Simulation summary

Mg2Zn3Te2O3 (P1) / GGA-PBEsol / ΔEf -1.22 eV/atom
TaMnCoAl intermetallic (F-43m) / GGA-PBEsol / ΔEf -0.42 eV/atom
Ba3La6CoCu2 intermetallic (P-31m), P-31m ordered phase, 33% dissimilar pairs / GGA-PBEsol / ΔEf 0.07 eV/atom
MgRh2S4 (magnesium rhodium sulfide) (Fd-3m) / PET-OMat-S (machine-learned potential) / ΔEf -0.73 eV/atom